First-principles data

| Formula | Symmetry | System | Method | Remark | Result |
|---|---|---|---|---|---|
| V2OS3 | P2_1/m | - | r²SCAN+rVV10 | the magnetic order is undecided | largest atomic moment 0.95 μB; size of the spin polarisation at Fermi level 83 %; lead of parallel spins over the best other order 3 meV per magnetic atom |
| Pm3Sc3Tl2C2 | R-3m | (11-20) surface | DFT-r2SCAN | - | surface energy 1.30 J/m2 |
| Rb2GeS3 | C2/m | - | r²SCAN+rVV10 | - | density 3.14 g/cm³; cohesive energy 3.62 eV/atom |
| Li2MnN2 | Ibam | - | DFT-r2SCAN | - | density 3.21 g/cm³; energy above competing phases -7 meV/atom |